Computed values

r²SCAN gives GaAg3Ca2 [Cm, No. 8] an average Bader volume per Ca atom of 14.9 Å^3, an average Bader volume per Ag atom of 27.1 Å^3 and an average Bader volume per Ga atom of 23.9 Å^3.
r²SCAN gives AlNa2K3F9 [P-3m1, No. 164] an average Bader volume per K atom of 18.9 Å^3, an average Bader volume per Na atom of 7.2 Å^3, an average Bader volume per Al atom of 3.0 Å^3 and an average Bader volume per F atom of 15.0 Å^3.
r2SCAN+rVV10 predicts that lead sulphide (PbS) [P63mc, No. 186] has an average Bader volume per Pb atom of 24.9 Å^3 and an average Bader volume per S atom of 29.1 Å^3.
r²SCAN gives Zn8Ag3Sr3 [Immm, No. 71] an average Bader volume per Sr atom of 18.9 Å^3, an average Bader volume per Ag atom of 22.9 Å^3 and an average Bader volume per Zn atom of 20.2 Å^3.
r²SCAN gives PtCuSr3O6 [C2/c, No. 15] an average Bader volume per Sr atom of 16.1 Å^3, an average Bader volume per Cu atom of 11.7 Å^3, an average Bader volume per Pt atom of 12.0 Å^3 and an average Bader volume per O atom of 13.3 Å^3.
r2SCAN+rVV10 gives IrRhBa2 [R3m, No. 160] an average Bader volume per Ba atom of 44.8 Å^3, an average Bader volume per Rh atom of 24.3 Å^3 and an average Bader volume per Ir atom of 27.9 Å^3.
r2SCAN+rVV10 predicts that In4SbAs3 [P-43m, No. 215] has an average Bader volume per In atom of 24.5 Å^3, an average Bader volume per Sb atom of 39.5 Å^3 and an average Bader volume per As atom of 33.5 Å^3.
r²SCAN predicts that Pu2PdCsS4 [Cmcm, No. 63] has an average Bader volume per Cs atom of 33.5 Å^3, an average Bader volume per Pd atom of 19.4 Å^3, an average Bader volume per Pu atom of 20.7 Å^3 and an average Bader volume per S atom of 27.6 Å^3.